Computed values

| Formula | Symmetry | System | Functional | Remark | Result | experiment |
|---|---|---|---|---|---|---|
| Ag2HgGeSe3Te | Cm | (010) surface, 12.6 Å film | HSE06 | - | ionization potential 6.17 eV | - |
| CaLaSi2 | Cmcm, No. 63 | - | GAM | doubtful: it includes the strain energy of another functional's geometry | formation energy -0.33 eV per atom | - |
| Rh3Bi2Se2 | C2/m | P substituting for Se, 1 in 8 | PET-OMat-S (machine-learned potential) | - | substitution energy 0.19 eV | - |
| Ti3Cu2O | P4132 | (001) surface, 10.0 Å film | r2SCAN+rVV10 | - | density of states within about 0.2 eV of the Fermi level 0.920 states/eV per atom | - |
| B2 TiRu | Pm-3m | - | optPBE-vdW | - | density of states within about 0.4 eV of the Fermi level 0.319 states/eV per atom | - |
| Mg4Ni2PdCu | C2/m, No. 12 | - | SG4 | - | density of states within about 0.4 eV of the Fermi level 0.463 states/eV per atom | - |
| Hf4Ti2CN5 | P1, No. 1 | neutral carbon on the nitrogen site (site 3 of 5), supercell size: 24 atoms | r2SCAN | - | mean outward shift of the defect site's first shell of neighbours -0.016 Å; largest shift of a host atom 0.029 Å | - |
| Zn3Se2Te | P6_3mc, No. 186 | - | Stillinger-Weber (force field) | - | shear modulus (Hill average) 32.39 GPa; Young's modulus (Hill average) 85.26 GPa; elastic constant C11 140.9 GPa; elastic constant C12 65.53 GPa; elastic constant C13 46.74 GPa; elastic constant C33 107.7 GPa | - |
| D03 triiron aluminide | - | - | HSE06 | - | density of states within about 0.4 eV of the Fermi level 0.499 states/eV per atom; spin polarisation near the Fermi level -54.30 %; largest spin moment on one atom 3.101 μB | ordered moment 1.46 μB (D03, for Fe, Fe1 site) |
| In3GaAlSb5 | Imm2 | (100) surface, 4.5 Å film | r2SCAN+SOC | doubtful: it includes the strain energy of another functional's geometry | surface energy 0.41 J/m² | - |
| V2CuAl | P4/mmm, No. 123 | copper-site silver, 1 of 8 replaced | HSE06 | - | density of states within about 0.4 eV of the Fermi level 0.635 states/eV per atom | - |
| Ag3CdBi8S15 | P1, No. 1 | middle impurity pair | PBEsol | doubtful: the reference from which the result counts may be unsound | interaction energy of the pair (negative for attraction) 0.761 eV | - |